Simulation summary

compound	symmetry	system	method	remark	result
hydrogen atom bound to the bare titanium(0001) surface	-	coverage 0.84 per nm²	vdW-DF2	the same calculation in r2SCAN+rVV10 missed its lab check	adsorption energy E_ads (negative = exothermic) -3.44 eV; E_ads (vs. ½ H₂) -0.99 eV
unsupported 7-cation-layer ZrO₂ (011) slab cleaved from the monoclinic P21/c phase	-	bare	one-shot HSE06 on r²SCAN+rVV10 orbitals and geometries	not checked against measurements	surface energy (mean of both faces) 1.62 J/m²; excess energy over the monoclinic bulk crystal (space group P21/c) 549.6 meV per cation
amorphous SiO₂ after drying, with exposed, strained Si and a free OH coverage of 1.4 per nm²	-	Si3H8 adsorbed, 1.45 nm² cell	transition-state theory on r²SCAN+rVV10	not checked against measurements; one patch of a glass that a learned potential made; the slab has a lower form	activation energy for molecular desorption from the Arrhenius equation at 250 °C 0.45 eV; log10 of the prefactor of molecular desorption in s⁻¹ at 250 °C 17.1; log10 k_des (k_des in s⁻¹) for desorption of the intact molecule at 150 °C 11.7; log10 k_des (k_des in s⁻¹) for desorption of the intact molecule at 250 °C 12.8
aqueous cleavage of the In-O bond of In(OH)2(H2O)-OZn(OH)(H2O)2 (a cluster model of an oxide of In, Ga, Zn or Sn, such as IGZO or ITO) by H3PO4	-	3 further explicit waters, etchant at 1 mol/L, a path on which the metal first binds the new group	ωB97M-V/SMD//B3LYP-D4	this method missed its lab check; includes the metal's uptake of water; the metal may hold too few waters; forms with a further bridge, which can be much lower, were left out	ΔG_RC relative to isolated reactants (T = 25 °C) -46.2 kJ/mol; Gibbs free energy of the first transition state (In-O bond formation) relative to the separated reactants at 25 °C -23.4 kJ/mol; free energy of intermediate 1 (bond not yet cleaved, new ligand other than water bound to the metal) at 25 °C with respect to the separated reactants -69.2 kJ/mol; second-intermediate free energy referenced to the free reactants (bond not yet broken, entering group other than water bonded to the metal, 25 °C) -53.6 kJ/mol; Gibbs free energy of TS3 (In-O bond cleavage) relative to the separated reactants at 25 °C -43.5 kJ/mol; G(product complex) − G(separated reactants) at 25 °C -54.3 kJ/mol
HBr-adsorbed bixbyite In₂O₃(111) (10.1 HBr/nm², initially bare)	-	1.78 nm² cell	HSE06//r²SCAN+rVV10	a rebuilt layer, which a real surface needn't reach	E_v of the slab's upper half relative to E_vac -7.89 eV; local LUMO energy in the slab's upper half (vacuum level as zero) -4.87 eV
gaseous Ni(NH2)2	-	name: diamidonickel	CCSD(T)//ωB97X-D3(BJ)	not checked against measurements	vertical ionisation energy (VIE) 8.37 eV; vertical electron affinity 1.38 eV
gas-phase dissociation GeMe3(NSi2H6) → GeMe2(NSi2H6) + CH3	-	-	PBE0-D3(BJ)//ωB97X-D3(BJ)	not checked against measurements	bond strength (BDE, 0 K) 3.33 eV
the gas-phase reaction [Ca(OEt)2]2 → 2 Ca(OEt)2	-	-	ωB97M(2)//PBE0-D3(BJ)	not checked against measurements	ΔH_diss at 298 K 243.3 kJ/mol
hydrogen-terminated Si(001)-2×1 surface	-	reaction PH3(g) + H* → PH2* + H2(g) (exchange with a surface group; the two bonds swap partners) at a surface Si atom, 2.36 nm² cell	r²SCAN+rVV10	-	TS distance between the P and Si atoms that become bonded 2.37 Å; d(H–H) at the TS (bond formed) 1.24 Å; R(P-H) in the transition-state geometry, bond broken 1.55 Å; R(Si-H) in the transition-state geometry, bond broken 1.78 Å; lower bound on the size of the imaginary frequency along the reaction coordinate at the TS 1390 cm-1
hexagonal La2O3	P-3m1	Fe on La's site, in its lowest form at each charge	r²SCAN	the supercell may bias an open shell's anisotropy; not checked against measurements	lowest principal value of the elastic dipole tensor for q = +1, E_F = E_VBM (positive = expansive) -8.9 eV; middle principal elastic dipole moment at charge +1, Fermi level at VBM (sign convention: positive expands the crystal) -7.2 eV; maximum principal elastic dipole, charge +1, E_F − E_VBM = 0 (positive for expansion) 1.6 eV
bare β-Ga2O3(010)	-	ligand transfer O* + SiF4 → O-SiF3* + F*, which hands F to a top Ga atom (originally bonded to 3 O), 1.37 nm² cell	r²SCAN+rVV10	the surface is metastable, as it has a lower form	length of the newly formed F-Ga bond in the product 1.74 Å; length of the newly formed Si-O bond in the product 1.68 Å
Pca2₁ Hf₀.₅Zr₀.₅O₂ with 6.25% Lu on cation sites, compensated by vacancies on 1.56% of O sites	-	(111) film at 0% biaxial strain, one quasi-random Hf15Zr15Lu2O63 cell	r²SCAN	not checked against measurements	tr(ε^S)/3 (static, relative) 23.3; κ along the surface normal of the film (static, fixed strain) 22.9; mean optical dielectric constant 4.80; static dielectric constant along the long a axis at fixed strain 20.2; b-axis static k value at fixed strain 24.8; clamped static relative permittivity along the polar axis c 24.9